We ran r2SCAN+rVV10 on C7H11NOS (space group #2) and found that its density-of-states mass of conduction electrons is 3.7 m0, its CB effective density of states at 300 K is 1.8e+20 cm^-3, its energy difference between the first and second conduction bands is 0.37 eV, its hole effective mass m_p* is 6.3 m0, its density of states effective mass of holes is 7.6 m0 and its effective density of states in the valence band at 300 K is 5.3e+20 cm^-3. When RbGd(SO4)2 (space group #13) is calculated with DFT (r2SCAN), the density-of-states mass of conduction electrons is 45 m0, the CB effective density of states at 300 K is 7.6e+21 cm^-3, the ΔE to next CB (same spin) is 0.00 eV, the exchange splitting between the conduction band minima of the two spin channels is 1.59 eV, the hole effective mass m_p* is 20 m0 and the density of states effective mass of holes is 13 m0. We ran r2SCAN+rVV10 on C30H22N2 (space group #2) and found that its density-of-states mass of conduction electrons is 6.8 m0, its CB effective density of states at 300 K is 4.5e+20 cm^-3, its energy difference between the first and second conduction bands is 0.21 eV, its hole effective mass m_p* is 2.6 m0, its density of states effective mass of holes is 4.0 m0 and its effective density of states in the valence band at 300 K is 2e+20 cm^-3. When DyVO4 (space group #88) is calculated with DFT (r2SCAN), the density-of-states mass of conduction electrons is 3.8 m0, the CB effective density of states at 300 K is 1.9e+20 cm^-3, the energy difference between the first and second conduction bands is 0.00 eV, the hole effective mass m_p* is 3.0 m0, the density of states effective mass of holes is 5.8 m0 and the effective density of states in the valence band at 300 K is 3.5e+20 cm^-3. When Ca2Mg3H10 (space group #12) is calculated with DFT (r2SCAN), the density-of-states mass of conduction electrons is 0.97 m0, the CB effective density of states at 300 K is 2.4e+19 cm^-3, the energy difference between the first and second conduction bands is 0.53 eV, the hole effective mass m_p* is 1.0 m0, the density of states effective mass of holes is 1.7 m0 and the effective density of states in the valence band at 300 K is 5.4e+19 cm^-3. When Fr2ZnGe (space group Cmcm) is calculated with DFT (r2SCAN), the density-of-states mass of conduction electrons is 0.15 m0, the CB effective density of states at 300 K is 1.5e+18 cm^-3, the energy difference between the first and second conduction bands is 0.31 eV, the hole effective mass m_p* is 0.70 m0, the density of states effective mass of holes is 0.82 m0 and the effective density of states in the valence band at 300 K is 1.9e+19 cm^-3. When CsK2InP2 (space group #72) is calculated with r2SCAN+rVV10, the density-of-states mass of conduction electrons is 0.22 m0, the CB effective density of states at 300 K is 2.6e+18 cm^-3, the energy difference between the first and second conduction bands is 1.33 eV, the hole effective mass m_p* is 2.5 m0, the density of states effective mass of holes is 3.4 m0 and the effective density of states in the valence band at 300 K is 1.6e+20 cm^-3. We ran r2SCAN+rVV10 on Ba2GaTiTe5 (space group Cmc21) and found that its density-of-states mass of conduction electrons is 0.50 m0, its CB effective density of states at 300 K is 9e+18 cm^-3, its ΔE to next CB (same spin) is 0.02 eV, its hole effective mass m_p* is 3.6 m0, its density of states effective mass of holes is 7.7 m0 and its effective density of states in the valence band at 300 K is 5.3e+20 cm^-3. When Sr2SnSe4 (space group P21/m) is calculated with r2SCAN+rVV10, the density-of-states mass of conduction electrons is 0.44 m0, the CB effective density of states at 300 K is 7.3e+18 cm^-3, the energy difference between the first and second conduction bands is 0.11 eV, the hole effective mass m_p* is 0.60 m0, the density of states effective mass of holes is 1.0 m0 and the effective density of states in the valence band at 300 K is 2.5e+19 cm^-3. We ran DFT (r2SCAN) on Rb2K4Zn2O5 (space group #12) and found that its density-of-states mass of conduction electrons is 0.44 m0, its CB effective density of states at 300 K is 7.3e+18 cm^-3, its energy difference between the first and second conduction bands is 1.72 eV, its hole effective mass m_p* is 7.7 m0, its density of states effective mass of holes is 14 m0 and its effective density of states in the valence band at 300 K is 1.4e+21 cm^-3. When C13H12Br2N2OZn (space group #2) is calculated with r2SCAN+rVV10, the density-of-states mass of conduction electrons is 8.9 m0, the CB effective density of states at 300 K is 6.6e+20 cm^-3, the energy difference between the first and second conduction bands is 0.13 eV, the hole effective mass m_p* is 4.5 m0, the density of states effective mass of holes is 5.6 m0 and the effective density of states in the valence band at 300 K is 3.3e+20 cm^-3. When SrTi(AsO4)2 (space group #12) is calculated with DFT (r2SCAN), the density-of-states mass of conduction electrons is 3.3 m0, the CB effective density of states at 300 K is 1.5e+20 cm^-3, the energy difference between the first and second conduction bands is 0.42 eV, the hole effective mass m_p* is 3.0 m0, the density of states effective mass of holes is 5.3 m0 and the effective density of states in the valence band at 300 K is 3e+20 cm^-3. We ran r2SCAN+rVV10 on Sr3Cu2O4Br2 (space group #139) and found that its density-of-states mass of conduction electrons is 2.8 m0, its CB effective density of states at 300 K is 1.2e+20 cm^-3, its ΔE to next CB (same spin) is 0.00 eV, its hole effective mass m_p* is 0.52 m0, its density of states effective mass of holes is 2.8 m0 and its effective density of states in the valence band at 300 K is 1.2e+20 cm^-3. When RaPa(PO4)2 (space group #15) is calculated with DFT (r2SCAN), the density-of-states mass of conduction electrons is 37 m0, the CB effective density of states at 300 K is 5.7e+21 cm^-3, the ΔE to next CB (same spin) is 0.00 eV, the density of states effective mass of holes is 29 m0 and the effective density of states in the valence band at 300 K is 4e+21 cm^-3. We ran DFT (r2SCAN) on K3NpSi2O8 (space group C2/m) and found that its density-of-states mass of conduction electrons is 12 m0, its CB effective density of states at 300 K is 9.9e+20 cm^-3, its ΔE to next CB (same spin) is 0.01 eV, its exchange splitting between the conduction band minima of the two spin channels is 0.57 eV, its hole effective mass m_p* is 14 m0 and its density of states effective mass of holes is 7.2 m0. When LaBiSe3 (space group #63) is calculated with r2SCAN+rVV10, the density-of-states mass of conduction electrons is 1.2 m0, the CB effective density of states at 300 K is 3.3e+19 cm^-3, the energy difference between the first and second conduction bands is 0.00 eV, the hole effective mass m_p* is 0.28 m0, the density of states effective mass of holes is 0.26 m0 and the effective density of states in the valence band at 300 K is 3.3e+18 cm^-3. We ran DFT (r2SCAN) on CeSiO4 (space group I41/amd) and found that its density-of-states mass of conduction electrons is 36 m0, its CB effective density of states at 300 K is 5.5e+21 cm^-3, its energy difference between the first and second conduction bands is 0.00 eV, its hole effective mass m_p* is 2.1 m0, its density of states effective mass of holes is 8.3 m0 and its effective density of states in the valence band at 300 K is 6e+20 cm^-3. When K2PtF6 (space group P-3m1) is calculated with DFT (r2SCAN), the density-of-states mass of conduction electrons is 13 m0, the CB effective density of states at 300 K is 1.1e+21 cm^-3, the energy difference between the first and second conduction bands is 0.11 eV, the hole effective mass m_p* is 8.1 m0, the density of states effective mass of holes is 19 m0 and the effective density of states in the valence band at 300 K is 2e+21 cm^-3. When KYCoBr6 (space group #5) is calculated with r2SCAN+U+rVV10, the density-of-states mass of conduction electrons is 17 m0, the CB effective density of states at 300 K is 1.7e+21 cm^-3, the ΔE to next CB (same spin) is 0.46 eV, the hole effective mass m_p* is 11 m0, the density of states effective mass of holes is 11 m0 and the effective density of states in the valence band at 300 K is 8.7e+20 cm^-3. We ran r2SCAN+rVV10 on C3H3N5O4 (space group P21/c) and found that its density-of-states mass of conduction electrons is 8.9 m0, its CB effective density of states at 300 K is 6.6e+20 cm^-3, its energy difference between the first and second conduction bands is 0.00 eV, its hole effective mass m_p* is 7.1 m0, its density of states effective mass of holes is 9.5 m0 and its effective density of states in the valence band at 300 K is 7.3e+20 cm^-3. We ran DFT (r2SCAN) on Ti2Fe3As2 (space group #160) and found that its density-of-states mass of conduction electrons is 27 m0, its CB effective density of states at 300 K is 3.5e+21 cm^-3, its energy difference between the first and second conduction bands is 0.00 eV, its hole effective mass m_p* is 0.84 m0, its density of states effective mass of holes is 1.9 m0 and its effective density of states in the valence band at 300 K is 6.3e+19 cm^-3. When CaSn3(P2O7)2 (space group #14) is calculated with DFT (r2SCAN), the density-of-states mass of conduction electrons is 4.5 m0, the CB effective density of states at 300 K is 2.4e+20 cm^-3, the energy difference between the first and second conduction bands is 0.00 eV, the hole effective mass m_p* is 2.2 m0, the density of states effective mass of holes is 4.7 m0 and the effective density of states in the valence band at 300 K is 2.5e+20 cm^-3. As measured, GaSb (F-43m) has a hole mass of 0.39 m_e (sphalerite). We ran r2SCAN+rVV10 on GaSb and found that its density-of-states mass of conduction electrons is 0.033 m0, its CB effective density of states at 300 K is 1.5e+17 cm^-3, its energy difference between the first and second conduction bands is 2.34 eV, its hole effective mass m_p* is 0.27 m0, its density of states effective mass of holes is 0.92 m0 and its effective density of states in the valence band at 300 K is 2.2e+19 cm^-3. When La3GaCrS7 (space group #173) is calculated with DFT (r2SCAN), the density-of-states mass of conduction electrons is 7.7 m0, the CB effective density of states at 300 K is 5.3e+20 cm^-3, the ΔE to next CB (same spin) is 0.00 eV, the hole effective mass m_p* is 7.9 m0, the density of states effective mass of holes is 7.2 m0 and the effective density of states in the valence band at 300 K is 4.9e+20 cm^-3. We ran DFT (r2SCAN) on LiTl2AlF6 (space group #225) and found that its density-of-states mass of conduction electrons is 1.1 m0, its CB effective density of states at 300 K is 3e+19 cm^-3, its energy difference between the first and second conduction bands is 1.15 eV, its hole effective mass m_p* is 1.7 m0, its density of states effective mass of holes is 9.5 m0 and its effective density of states in the valence band at 300 K is 7.4e+20 cm^-3. When Na2Cr2O7 (space group #2) is calculated with DFT (r2SCAN), the density-of-states mass of conduction electrons is 13 m0, the CB effective density of states at 300 K is 1.2e+21 cm^-3, the energy difference between the first and second conduction bands is 0.00 eV, the hole effective mass m_p* is 15 m0, the density of states effective mass of holes is 8.7 m0 and the effective density of states in the valence band at 300 K is 6.5e+20 cm^-3. When Li2MnSnBr6 (space group R3) is calculated with r2SCAN+U+rVV10, the density-of-states mass of conduction electrons is 6.3 m0, the CB effective density of states at 300 K is 4e+20 cm^-3, the ΔE to next CB (same spin) is 0.06 eV, the hole effective mass m_p* is 1.8 m0, the density of states effective mass of holes is 1.8 m0 and the effective density of states in the valence band at 300 K is 6.2e+19 cm^-3. We ran DFT (r2SCAN) on CsRbZrO3 (space group #15) and found that its density-of-states mass of conduction electrons is 0.46 m0, its CB effective density of states at 300 K is 7.9e+18 cm^-3, its energy difference between the first and second conduction bands is 1.04 eV, its hole effective mass m_p* is 3.4 m0, its density of states effective mass of holes is 4.9 m0 and its effective density of states in the valence band at 300 K is 2.7e+20 cm^-3. We ran r2SCAN+rVV10 on C3H7NO (space group #2) and found that its density-of-states mass of conduction electrons is 3.1 m0, its CB effective density of states at 300 K is 1.4e+20 cm^-3, its energy difference between the first and second conduction bands is 0.15 eV, its hole effective mass m_p* is 4.6 m0, its density of states effective mass of holes is 6.1 m0 and its effective density of states in the valence band at 300 K is 3.8e+20 cm^-3. We ran DFT (r2SCAN) on Gd3NbO7 (space group #7) and found that its density-of-states mass of conduction electrons is 7.1 m0, its CB effective density of states at 300 K is 4.7e+20 cm^-3, its ΔE to next CB (same spin) is 0.20 eV, its hole effective mass m_p* is 5.8 m0, its density of states effective mass of holes is 7.7 m0 and its effective density of states in the valence band at 300 K is 5.4e+20 cm^-3. When Li4AsF (space group #36) is calculated with DFT (r2SCAN), the density-of-states mass of conduction electrons is 1.1 m0, the CB effective density of states at 300 K is 2.8e+19 cm^-3, the energy difference between the first and second conduction bands is 0.50 eV, the hole effective mass m_p* is 0.55 m0, the density of states effective mass of holes is 0.91 m0 and the effective density of states in the valence band at 300 K is 2.2e+19 cm^-3. When Rb3Pm(BO3)2 (space group #164) is calculated with DFT (r2SCAN), the density-of-states mass of conduction electrons is 0.56 m0, the CB effective density of states at 300 K is 1e+19 cm^-3, the energy difference between the first and second conduction bands is 1.71 eV, the hole effective mass m_p* is 2.6 m0, the density of states effective mass of holes is 4.2 m0 and the effective density of states in the valence band at 300 K is 2.2e+20 cm^-3.